crystal	space group	system	functional	remark	result
SnSi₉ (tin silicide)	I4̄m2, tetragonal	-	DFT-LDA	doubtful: the gap is so narrow that the bands may be inverted	direction-averaged hole mass m_h (harmonic mean) 0.203 m_e
Ca2Mg4AsBi3	Cm	+2.4% uniaxial strain along [001], other dimensions held	GGA-PBE	-	direction-averaged hole mass m_h (harmonic mean) 0.087 m_e; E_strain 3.601 meV atom⁻¹; tension-positive uniaxial stress 1.657 GPa